DFT results

Formula & Symmetry & Theory & Remark & Result \\
\hline
orthorhombic RbPbClF$_{2}$ & Cmcm, no. 63 & DFT-HSE06 & - & computed direct band gap 5.48 eV; computed E$_{g}$^SOC 5.07 eV; computed minimum direct band gap with spin-orbit coupling 5.07 eV \\
monoclinic Ag$_{4}$Co$_{2}$F$_{9}$ & C2/c, no. 15 & DFT-HSE06 & - & computed direct band gap 0.29 eV \\
tetragonal Li$_{6}$MoN$_{4}$ & P4$_{2}$/nmc, no. 137 & DFT-HSE06 & - & computed direct band gap 3.89 eV; computed E$_{g}$^SOC 3.84 eV \\
tetragonal Cs$_{2}$SeBr$_{4}$ & I4/mmm, no. 139 & DFT-HSE06 & - & computed direct band gap 2.95 eV; computed E$_{g}$^SOC 2.88 eV \\
K2InPu3O12 & C2 & DFT-HSE06 & - & computed direct band gap 2.18 eV \\
βII-Li$_{2}$MnSiO$_{4}$ & - & DFT-HSE06 & - & computed direct band gap 4.95 eV \\
monoclinic KMnAlO$_{4}$ & P2/m, no. 10 & r²SCAN+U & - & computed direct band gap 3.01 eV \\
tetragonal FrRa$_{2}$Cr$_{2}$F$_{11}$ & I4/mmm, no. 139 & DFT-HSE06 & - & computed direct band gap 5.89 eV; computed E$_{g}$^SOC 5.86 eV \\
hexagonal NiCN$_{2}$ & P6$_{3}$/mmc, no. 194 & DFT-HSE06 & - & computed direct band gap 3.64 eV \\
trigonal Ge$_{3}$TeSe$_{2}$ & P3m1, no. 156 & DFT-HSE06 & - & computed direct band gap 0.82 eV; computed E$_{g}$^SOC 0.56 eV; computed minimum direct band gap with spin-orbit coupling 0.80 eV \\
tetragonal Ca$_{2}$Al$_{2}$SiO$_{7}$ & P$\bar{4}$2$_{1}$m, no. 113 & DFT-r2SCAN & - & computed direct band gap 5.33 eV \\
orthorhombic LiMoO$_{2}$(AsO$_{4}$) & Pna2$_{1}$, no. 33 & DFT-HSE06 & - & computed direct band gap 4.13 eV; computed E$_{g}$^SOC 4.10 eV \\
triclinic C$_{15}$H$_{19}$ClN$_{2}$Pd & P$\bar{1}$, no. 2 & DFT-HSE06 & - & computed direct band gap 3.44 eV; computed E$_{g}$^SOC 3.41 eV \\
Na3TmSc2Se6 & C2/m & DFT-HSE06 & 4f levels left out & computed direct band gap 2.99 eV \\
rhombohedral Am$_{6}$ReO$_{12}$ & R$\bar{3}$, no. 148 & DFT-HSE06 & - & computed direct band gap 0.82 eV \\
K4Fe4(PO4)5 & Cc & DFT-HSE06 & - & computed direct band gap 1.20 eV \\
monoclinic CH$_{3}$OSCl & P2$_{1}$/c, no. 14 & DFT-HSE06 & - & computed direct band gap 3.33 eV; computed E$_{g}$^SOC 3.33 eV \\
BaAgAmS3 & C2/m & DFT-HSE06 & - & computed direct band gap 1.37 eV \\
monoclinic AlC$_{4}$N$_{2}$H$_{4}$Br$_{3}$ & C2/c, no. 15 & r²SCAN+rVV10 & - & computed direct band gap 2.74 eV \\
orthorhombic RbFeCr$_{2}$O$_{8}$ & Pnma, no. 62 & DFT-HSE06 & - & computed direct band gap 3.39 eV \\
monoclinic NpSnBr$_{5}$ & P2$_{1}$/m, no. 11 & DFT-HSE06 & - & computed direct band gap 2.88 eV \\
Ba5(O2)(PO4)3 & P63/m & DFT-HSE06 & - & computed direct band gap 2.57 eV \\
monoclinic Ca$_{2}$GaBr & P2$_{1}$/m, no. 11 & DFT-HSE06 & - & computed direct band gap 0.41 eV; computed E$_{g}$^SOC 0.16 eV; computed minimum direct band gap with spin-orbit coupling 0.41 eV \\
6H-Ba$_{4}$Ta$_{2}$O$_{9}$ & P6$_{3}$/m, no. 176 & DFT-HSE06 & - & computed direct band gap 5.62 eV; computed E$_{g}$^SOC 5.58 eV; computed minimum direct band gap with spin-orbit coupling 5.61 eV \\
monoclinic SrCa(CO$_{3}$)$_{2}$ & C2/c, no. 15 & DFT-HSE06 & - & computed direct band gap 6.84 eV; computed E$_{g}$^SOC 6.75 eV \\
monoclinic Cs$_{3}$KIn$_{2}$Cl$_{6}$ & C2/m, no. 12 & r²SCAN+rVV10 & - & computed direct band gap 3.25 eV \\
rhombohedral CdAlSbTe & R3m, no. 160 & DFT-HSE06 & - & computed direct band gap 1.78 eV; computed E$_{g}$^SOC 1.52 eV; computed minimum direct band gap with spin-orbit coupling 1.52 eV \\
orthorhombic CuNbS$_{3}$ & Pnma, no. 62 & DFT-HSE06 & - & computed direct band gap 1.03 eV; computed E$_{g}$^SOC 1.01 eV \\
triclinic C$_{14}$H$_{28}$Li$_{4}$O$_{20}$ & P$\bar{1}$, no. 2 & DFT-HSE06 & - & computed direct band gap 3.75 eV; computed E$_{g}$^SOC 3.74 eV \\
orthorhombic Ho$_{2}$Te$_{3}$ & Fddd, no. 70 & DFT-HSE06 & 4f levels left out & computed direct band gap 1.07 eV; computed E$_{g}$^SOC 0.75 eV; computed minimum direct band gap with spin-orbit coupling 0.75 eV \\
PbTiO3 & R-3 & DFT-r2SCAN & - & computed direct band gap 2.94 eV; computed E$_{g}$^SOC 2.38 eV \\
cubic Ba$_{2}$AlTaO$_{6}$ & Fm$\bar{3}$m, no. 225 & DFT-HSE06 & - & computed direct band gap 5.18 eV; computed E$_{g}$^SOC 5.08 eV; computed minimum direct band gap with spin-orbit coupling 5.08 eV \\